Simulation summary

When La on C's site in 3C-SiC (F-43m) is calculated with DFT-r2SCAN, the distance from the La atom to its nearest neighbour, Si (charge +5) is 2.64 Å, the displacement of the La atom from the lattice site (charge +5) is 0.28 Å, the distance from the La atom to its nearest neighbour, Si (charge +4) is 2.64 Å, the displacement of the La atom from the lattice site (charge +4) is 0.53 Å, the distance from the La atom to its nearest neighbour, Si (charge +3) is 2.53 Å and the displacement of the La atom from the lattice site (charge +3) is 0.93 Å.

We ran scalar-relativistic ωB97M-V on an isolated neutral Co–Ag atom pair (lowest electronic state found, relative to the separate atoms) (remark: not checked against measurements) and found that its interaction energy (0.7 Å apart) is 577.4 eV, its interaction energy (0.8 Å apart) is 339.3 eV, its interaction energy (0.9 Å apart) is 209.6 eV, its interaction energy (1 Å apart) is 133.3 eV, its interaction energy (1.1 Å apart) is 85.71 eV and its interaction energy (1.2 Å apart) is 55.29 eV.

When substitutional boron on the aluminum site in wurtzite AlN (P6<sub>3</sub>mc) (charge 0) is calculated with DFT-r2SCAN (remark: such values missed their lab check, which had only other elements), the initial-state Al 2p binding-energy shift from the perfect crystal (mean over 8 atoms 3.0 Å from the defect's centre) is 0.04 eV, the initial-state Al 2p binding-energy shift from the perfect crystal (mean over 4 atoms 3.1 Å from the defect's centre) is 0.08 eV and the initial-state Al 2p binding-energy shift from the perfect crystal (one atom 5.0 Å from the defect's centre) is -0.11 eV.

When the dissociation of C<sub>6</sub>H<sub>5</sub>O<sub>2</sub>⁻ into H⁺ and C<sub>6</sub>H<sub>4</sub>O<sub>2</sub>²⁻ in water (ligand, in any protonation state: catecholate) is calculated with ωB97M-V/SMD//B3LYP-D4 with 12 explicit outer waters plus a DLPNO-CCSD(T) correction found without them (remark: the method's mean absolute error on like measurements is 1.0 log units), the pKa at 25 °C is 12.9.

When the silicon self-interstitial in zincblende Si<sub>0.5</sub>Ge<sub>0.5</sub> (an ordered alloy, charge 0, C1 symmetry) is calculated with HSE06 at r2SCAN's lattice, the mean distance from Si to 3 Si neighbours (for the defect's Si, 64-site cell, one k-point) is 2.362 Å.

When O-deficient La-doped monoclinic HfO<sub>2</sub> (P21/c), 6.25% of cations replaced by La, 1.56% of O sites vacant to balance the dopant and 3.12% more vacant and uncompensated (stress-free, one quasi-random Hf30La2O61 cell) is calculated with DFT-PBEsol (remark: not checked against measurements), the shortest edge of the pseudocubic cell is 5.101 Å, the middle edge of the pseudocubic cell is 5.205 Å and the longest edge of the pseudocubic cell is 5.266 Å.

When pyridine adsorbed on bare monoclinic HfO2(001) (coverage 0.95 per nm², intact) is calculated with r2SCAN+rVV10 (remark: the surface is metastable, as it has a lower form; a bond of the surface opens), the adsorption energy (negative if bound) is -2.17 eV.

When Co(iPr-dad)2 adsorbed on Co/Si-terminated CoSi(100) precovered with 20.5 Co per nm² (1.56 nm² cell, iPr-dad: 1,4-diisopropyl-1,4-diazabutadiene) is calculated with rev-vdW-DF2, the net Bader charge on the adsorbate is -1.27 e, the work function change on adsorption is -1.42 eV and the highest harmonic wavenumber of the adsorbate is 3039 cm-1.

When AlMe2(OiPr) adsorbed on bare rutile SnO2(110) (coverage 0.78 per nm², intact) is calculated with RPBE-D3//r2SCAN+rVV10 (remark: not checked against measurements; the gap nearly closes, so it's sensitive to the cell and method; depends on the slab's thickness; counts from the monomer, though the vapour can be largely dimers; at best metastable, as a reacted form is lower in r2SCAN+rVV10), the adsorption energy (negative if bound) is -2.78 eV.

When the band of the O-H stretch of weakly hydrogen-bonded OH bonded to Ga (one mode per cell) on amorphous InGaZnO<sub>4</sub> with a surface OH density of 6.9 nm⁻² (1.2 nm² cell) is calculated with r2SCAN+rVV10 (remark: such values missed their lab check in r2SCAN+rVV10; one small patch, and a learned potential made the glass; rough for a hydrogen-bonded group), the anharmonic wavenumber (Morse estimate) is 3484 cm-1.

When the self-trapped-hole peroxide state (q = +2) in a-In-Ga-Zn-O with In:Ga:Zn = 1:3:2 is calculated with HSE06 (relaxed in HSE06) (remark: a learned potential made the glass; not checked against measurements, and a related check on crystals missed), the standard deviation over sites at the top of the valence band of the effective correlation energy U is 0.26 eV.

When a C atom (in CH3In; bonded to 3 H and In) of reacted InMe3 (split into CH3In (on Mo) and 2 × CH3 (on Mo)) on uncovered (110) face of molybdenum (coverage 0.89 per nm²) is calculated with r2SCAN ΔSCF on r2SCAN+rVV10 geometries (remark: not checked against measurements; other products may be lower; a charge-transfer final state, so the main line may lie higher), the core-level C 1s binding-energy shift (relative to C bonded to 3 H and In in gaseous InMe3, after adding the adsorbate-free surface's work function) is -1.15 eV and the final-state (screening) part of the C 1s shift (relative to C bonded to 3 H and In in gaseous InMe3, after adding the adsorbate-free surface's work function) is -2.03 eV.

When the aqueous oxidation of the Ge-H bond of GeH(GeH3)2-H (a cluster model of germanium) by H2O2 with NH3 (3 further explicit waters, etchant at 1 mol/L, its parts already together, one-step oxidation) is calculated with LC-ωPBE-D3(BJ)/SMD//B3LYP-D4 (remark: this method missed its lab check; the change with temperature is unreliable; B3LYP-D4 and ωB97M-V disagree, so the saddle may be misplaced; ωB97M-V's barriers for Ge and SiGe are far above those from measured etch rates), the log10 of the Eyring rate per bond in s⁻¹ (80 °C, 1 mol/L of preassociated etchant) is -14.5.

When the twin boundary on the (314) plane in C11b WSi<sub>2</sub> is calculated with DFT-r2SCAN (remark: not checked against measurements), the work of separation is 3.09 J/m².

We ran ωB97M-V//ωB97X-D3(BJ) on the unimolecular decomposition of isolated SiS⁺ to Si and S⁺ (remark: not checked against measurements) and found that its dissociation energy at 0 K is 6.57 eV.

We ran transition-state theory on optB88-vdW//r2SCAN+rVV10 on the reaction [C6H5S]* + Ru(EtCp)2 → EtCp* + [C6H5S]Ru(EtCp) (Ru(EtCp)2 = bis(ethylcyclopentadienyl)ruthenium) at a full inhibitor layer of benzenethiol (bound by PhSH → C6H5S* + ½ H2; 5.4 per nm²) on clean (111) facet of Cu (1.48 nm² cell, gas at 10 Pa) (remark: not checked against measurements; a surface atom is drawn up, over an unknown barrier; an inhibitor lifts off the surface, over an unknown barrier; an unconfirmed saddle; with estimated vibrations) and found that its log10 of the net rate per site in s⁻¹, ignoring competing reactions (150 °C) is -36.8, its log10 of the net rate per site in s⁻¹, ignoring competing reactions (250 °C) is -29.2 and its log10 of the net rate per site in s⁻¹, ignoring competing reactions (350 °C) is -24.0.

When gaseous SiH2(OH)2 (name: dihydroxysilane) is calculated with binary-encounter-Bethe (BEB) theory on Hartree-Fock orbitals with an ωB97M-V threshold (remark: not checked against measurements), the electron-impact ionization rate coefficient (Maxwellian electrons, kT = 2 eV) is 6.6e-17 m³/s, the electron-impact ionization rate coefficient (Maxwellian electrons, kT = 3 eV) is 7.4e-16 m³/s, the electron-impact ionization rate coefficient (Maxwellian electrons, kT = 5 eV) is 6.2e-15 m³/s and the electron-impact ionization rate coefficient (Maxwellian electrons, kT = 10 eV) is 3.9e-14 m³/s.

When gaseous HfCl4(NHMe2) (name: tetrachloro(dimethylamine)hafnium) is calculated with ωB97M-V//ωB97X-D3(BJ), the Cl 3p share of the orbital emptied by vertical ionization is 98 % and the root-mean-square radius of the orbital emptied by vertical ionization is 2.2 Å.

When cyclo[CH(SiCl)CHCHCHCH] adsorbed on Si-terminated NiSi2(111) is calculated with r2SCAN+rVV10//rev-vdW-DF2 (remark: the same calculation in rev-vdW-DF2 missed its lab check), the formation energy (against HCl(g), SiH4(g), CH4(g) and H2(g)) is 4.60 eV.

When single Cu atom on suspended single-layer 1T-HfS<sub>2</sub> with one V_S in the top face is calculated with rev-vdW-DF2 on r2SCAN+rVV10 geometries (remark: the same calculation in r2SCAN+rVV10 missed its lab check), the binding energy (at its deepest site, against the free atom, positive if bound) is 3.30 eV, the energy relative to the free atom (at the transition state for passing through) is -1.70 eV, the energy relative to an adatom on the pristine sheet (at its deepest site) is -0.76 eV and the energy relative to an adatom on the pristine sheet (at the transition state for passing through) is 0.83 eV.

We ran r2SCAN ΔSCF on r2SCAN+rVV10 geometries on a Si atom (in ClHSi; bonded to H and Cl, and to N of the surface) of the adsorbed product of the step N-SiH2Cl* + H → N-SiHCl* + H2 (earlier: SiH2Cl2 binds at N-H and loses Cl as HCl) on β-Si<sub>3</sub>N<sub>4</sub> (0001) with surface densities of 6.0 nm⁻² for NH<sub>2</sub> and 6.0 nm⁻² for NH (coverage 0.67 per nm²) (remark: its lab check passed, but had no case like this; the product may have lower forms) and found that its initial-state part of the Si 2p3/2 shift (relative to the substrate's own line) is 0.81 eV.

When the aqueous conversion of [SbF3(H2O)2] (square pyramidal, singlet) to [SbF3(H2O)] (seesaw, singlet) (balanced by liquid water) is calculated with ωB97M-V/SMD//B3LYP-D4 with 12 explicit outer waters and a learned potential's vibrations (remark: not checked against measurements; unsure by about 10 kJ/mol), the standard Gibbs energy change at 25 °C is 8.0 kJ/mol.

When an oxygen–titanium divacancy in anatase TiO<sub>2</sub> (charge -2, atom: Ti with 5 O at 1.78 to 1.95 Å, 2.2 Å from the defect) is calculated with r2SCAN ΔSCF (remark: such values missed their lab check, which had only other elements; HSE06 may give another structure), the core-level Ti 2p binding-energy shift (relative to the perfect crystal) is -0.52 eV, the initial-state part of the Ti 2p shift (relative to the perfect crystal) is -0.73 eV and the final-state (screening) part of the Ti 2p shift (relative to the perfect crystal) is 0.21 eV.

We ran RPBE at r2SCAN's lattice on C on O's site next to Ca on Al's site in α-Al2O3 (R-3c) (charge +1, C1 symmetry) and found that its mean distance from C to 2 O neighbours (for the defect's C, 80-site cell, one k-point) is 1.531 Å.